Computed values

According to HSEsol, a slab model of the (100) surface of Mo1 Ni1 Ru2 (approximately 8 Å in thickness, {11-20}-oriented in the parent hexagonal frame, platinum in place of the outermost nickel) has a WF of 4.68 eV. At the r2SCAN+D3(BJ) level, a nanosheet of monoclinic As1 Nb1 Se5 [P2_1/m] (1L) shows a WF of 4.77 eV. At the HSE06 level, the (10-10) surface of ReO3 [P6/mmm] (6.2 Å film) shows a WF of 6.72 eV. Measurements on ReO3 (Pm-3m) find a work function of 6.75 eV (polycrystalline thin film). At the r2SCAN level, a (001) slab of tetragonal Au1 Hf1 [P4/nmm] (thickness t = 18.8 Å) shows a WF of 4.11 eV. According to vdW-DF, a (0001) slab of trigonal Ir2 Rh1 [P-3m1] (thickness t = 19.8 Å) has a WF of 5.14 eV. At the HSE06 level, a (100) slab of tetragonal Co1 Fe1 Rh2 [I-4m2] (thickness t = 3.6 Å) shows a WF of 4.30 eV. At the PBEsol level, a (11-20) slab of rhombohedral C1 Hf2 Sn1 [R3m] (thickness t = 6.6 Å) shows a WF of 3.60 eV. At the r2SCAN level, a (110) slab of cubic Co2 Sc1 Ti1 [Fm-3m] (thickness t = 6.4 Å) (remark: doubtful) shows a WF of 4.05 eV. At the BLYP level, a (110) slab of monoclinic Os1 P4 Ru1 [P2/m] (thickness t = 12.6 Å) shows a WF of 4.64 eV. At the HSEsol level, a (010) slab of orthorhombic In2 Mg5 Sr1 [Immm] (thickness t = 13.0 Å) shows a WF of 3.56 eV. At the HSE06 level, a (110) slab of tetragonal Ru5 Sc4 W1 [P4/mmm] (thickness t = 8.9 Å) shows a WF of 4.12 eV. At the LDA level, a slab model of the (001) surface of Ca3 In4 Ni4 (film thickness ~8 Å, plane indexed on the ordered lattice, Zn replacing the outermost In atoms) shows a WF of 3.25 eV. At the PBEsol level, a slab model of the (110) surface of Ir1 Rh4 (~8 Å thick ({210} of the parent cubic lattice), outermost Rh replaced by Pt) shows a WF of 5.18 eV. At the HSE06 level, a nanosheet of monoclinic Co1 Cr3 Te8 [C2/m] (2-layer) shows a WF of 5.55 eV. At the HSE06 level, a (10-10) slab of hexagonal Al2 In3 Ti3 [P-62m] (thickness t = 12.8 Å) shows a WF of 3.94 eV. At the TASK level, a (10-11) slab of rhombohedral In6 Sn7 [R-3m] (thickness t = 10.9 Å) (remark: doubtful: the cells may differ in a second way, such as a distortion that only some of them made, so their differences needn't come from the stated change) shows a WF of 3.72 eV.